Computed values

formula & case & method & remark & result \\
\hline
Si (Fd-3m) with Mn on 1.56% of the Si sites (7.7×10²⁰ cm⁻³) & periodic array of neutral dopants, at the undoped r2SCAN lattice, site symmetry -43m, no spin-orbit coupling & TASK on r2SCAN geometries & not checked against measurements; its carriers are neither clearly free nor bound; the valence band edge is ill-defined & ΔE on doping, lowest split VBM level (majority spin) -0.396 eV; spectral weight of the lowest component of the split valence band maximum in the majority-spin channel 51 %; shift of the second-lowest majority-spin VBM-derived level upon doping 0.686 eV; spectral weight of the second-lowest-energy component of the split valence band maximum in the majority-spin channel 46 % \\
amorphous 2:1:3 indium-gallium-zinc oxide & In atom (bonded to 6 O; 3.21 Å from the defect) at interstitial H (charge -1; as H on metal; nearest metals Zn at 1.6 Å, Zn at 1.7 Å, Zn at 2.8 Å, Zn at 2.8 Å and Ga at 3.0 Å) & LAK on r2SCAN geometries & such values missed their lab check, which had only other elements; a learned potential made the glass; usually not the lowest form at this charge & C_Q (e²qQ/h) of ¹¹⁵In 149 MHz \\